DFT results

| Formula | Symmetry | Functional | Density of states within about 0.2 eV of the Fermi level [states/eV per atom] |
|---|---|---|---|
| Al1 Ca1 Ga2 | Cmcm, No. 63 | WC | 0.384 |